Simulation summary

According to r2SCAN, ZnS3 in Fdd2 has a ρ of 3.21 g/cm^3 and a cohesive energy per atom of 2.81 eV per atom.
According to r2SCAN, for one domain at 0 K, strontium hydroxyfluoride in Pmn21 has an abs(d_33) of 8.0 pC/N.
According to r2SCAN+rVV10, TiCoZnAl in F-43m has a volume per atom of 13.0 Å^3/atom.
At the r2SCAN+rVV10 level, Li4CuCl5 in P63mc shows a m_e* of 0.55 m0.
According to r2SCAN+U, Li2NiF6 in P-31m has a ρ of 3.66 g/cm^3 and a decomposition energy (negative if stable) of 46 meV atom⁻¹.
According to crystal optics for second-harmonic generation (r2SCAN's bands, shifted to HSE06's gap), Ca6La6O3(BO3)8 in P-62m (wavelength: 1064) has a walk-off angle along the optimal phase-matching direction at 1064 nm of 2.0 °, a birefringence (λ = 1064 nm) of 0.062 and a shortest phase-matched second-harmonic wavelength of 308 nm.
At the r2SCAN+rVV10 level, Tl3HgBr5 in P4/mmm shows a magnetic moment of 0.00 μ_B/atom.
At the r2SCAN level, SnSbTe2 in R-3m shows a magnetic moment of 0.00 μ_B/atom.